triclinic V3Mn2ReCo3Pt3 in P-1, #2 was studied in LDA, where its electronic DOS in a window of about ±0.4 eV centered on the Fermi energy equals 0.864 states/eV per atom, its spin polarization near the Fermi level equals -1.76 % and its highest spin magnetic moment among all atomic sites equals 1.895 Bohr magnetons.
NbMo3SSe7 in P3m1 (+1.6% biaxial strain in the (0001) plane, other dimensions held) was studied in rVV10, where its electronic DOS in a window of about ±0.4 eV centered on the Fermi energy equals 0.252 states/eV per atom, its E_strained − E_unstrained equals 6.642 meV per atom and its ⟨σ_∥⟩ (tension positive) equals 3.015 GPa.
hexagonal KBaMo6Te6 in P-6, #174 was studied in optPBE-vdW, where its electronic DOS in a window of about ±0.4 eV centered on the Fermi energy equals 0.341 states/eV per atom.
Within SCAN+rVV10, trigonal Hf4ZrS9Te in P3m1, #156 is found to have an electronic DOS in a window of about ±0.4 eV centered on the Fermi energy of 0.176 states/eV per atom.
Within r²SCAN, trigonal NbWMn4 in P-3m1, #164 (+3% (0001) biaxial strain, out-of-plane dimension fixed) (remark: doubtful: the average over energy may be far from the value at the Fermi level itself, and can even change the other way) is found to have an electronic DOS in a window of about ±0.4 eV centered on the Fermi energy of 1.403 states/eV per atom.
Within r²SCAN, triclinic Hf4CN2 in P1, #1 (P1 ordering, 75% unlike pairs) is found to have an electronic DOS in a window of about ±0.4 eV centered on the Fermi energy of 0.278 states/eV per atom and a ΔE relative to the C2/m configuration of -21.26 meV per atom.
Within vdW-DF3-opt2, monoclinic Cu2ZrTe3 in P21/m, #11 is found to have an electronic DOS in a window of about ±0.4 eV centered on the Fermi energy of 0.192 states/eV per atom.
Within rVV10, V2SSe3 in Pmm2 is found to have an electronic DOS in a window of about ±0.4 eV centered on the Fermi energy of 0.419 states/eV per atom, a spin polarization near the Fermi level of -27.10 % and a highest spin magnetic moment among all atomic sites of 0.918 Bohr magnetons.
Within r²SCAN, Sr2PdLiAs2 in Amm2 is found to have an electronic DOS in a window of about ±0.4 eV centered on the Fermi energy of 0.477 states/eV per atom.
Within optPBE-vdW, orthorhombic Fe5Ni4Si3 in Imm2, #44 is found to have an electronic DOS in a window of about ±0.4 eV centered on the Fermi energy of 0.864 states/eV per atom, a spin polarization near the Fermi level of -44.89 % and a highest spin magnetic moment among all atomic sites of 2.584 Bohr magnetons.
Within PBEsol, monoclinic SnHg5SeTe5 in Pm, #6 is found to have an electronic DOS in a window of about ±0.4 eV centered on the Fermi energy of 0.390 states/eV per atom.
orthorhombic Mn3Al5 in Cmmm, #65 (biaxial ε_∥ = -0.75%, (001) plane) was studied in PBEsol, where its electronic DOS in a window of about ±0.4 eV centered on the Fermi energy equals 0.551 states/eV per atom, its highest spin magnetic moment among all atomic sites equals 2.263 Bohr magnetons, its E_strained − E_unstrained equals 1.052 meV per atom and its ⟨σ_∥⟩ (tension positive) equals -1.556 GPa.
Within r²SCAN, Mg2In3MnS8 in R-3m (at 1 GPa) is found to have an electronic DOS in a window of about ±0.4 eV centered on the Fermi energy of 0.144 states/eV per atom, a spin polarization near the Fermi level of 99.73 % and a highest spin magnetic moment among all atomic sites of 3.961 Bohr magnetons.
Within r²SCAN, monoclinic Fe2Pd5 in C2/c, #15 (under uniaxial strain of -2.4% in the [010] direction) is found to have an electronic DOS in a window of about ±0.4 eV centered on the Fermi energy of 0.659 states/eV per atom, a spin polarization near the Fermi level of -60.43 % and a highest spin magnetic moment among all atomic sites of 3.394 Bohr magnetons.
Within LDA, hexagonal Co6TiSi4 in P-6m2, #187 (4 GPa) is found to have an electronic DOS in a window of about ±0.4 eV centered on the Fermi energy of 0.738 states/eV per atom.
hexagonal Mn3GeSn2 in P6/mmm, #191 (without spin polarization) was studied in PBEsol+SOC, where its electronic DOS in a window of about ±0.4 eV centered on the Fermi energy equals 1.681 states/eV per atom.